Q: What does r2SCAN+rVV10 give for a single sodium atom on the (100) face of tungsten (remark: the slab's magnetism may be an artefact)?
A: The distance to the nearest W atom (at its lowest site) is 3.31 Å, the height above the clean surface's outermost atom (at its lowest site) is 2.56 Å, the Bader charge (at its lowest site) is 0.78 e and the magnitude of its Hirshfeld spin moment (at its lowest site) is 0.00 μB.